| formula | space group | theory | result |
|---|---|---|---|
| Sc2MnNi9 | P4/mmm | r2SCAN meta-GGA | states at the Fermi level per eV per atom of its element (Sc 3d) 0.18; states at the Fermi level per eV per atom of its element (Mn 3d) 0.26; states at the Fermi level per eV per atom of its element (Ni 3d) 0.59 |
| tetragonal Y<sub>2</sub>HfIr<sub>4</sub>Ge<sub>3</sub> | P-4m2 | r2SCAN meta-GGA | mean Bader basin volume (Y) 15.1 Å³; mean Bader basin volume (Hf) 13.8 Å³; mean Bader basin volume (Ir) 23.4 Å³; mean Bader basin volume (Ge) 15.5 Å³ |
| orthorhombic Ba<sub>4</sub>Y<sub>2</sub>Cu<sub>5</sub>PdO<sub>14</sub> | Fmmm | r2SCAN meta-GGA | formation energy -2.04 eV per atom |
| tetragonal Fe<sub>2</sub>Pt<sub>9</sub>Au | P4/mmm | r2SCAN meta-GGA | nearest neighbours (Fe–Pt) 2.68 Å; nearest neighbours (Pt–Pt) 2.73 Å; nearest neighbours (Pt–Au) 2.77 Å |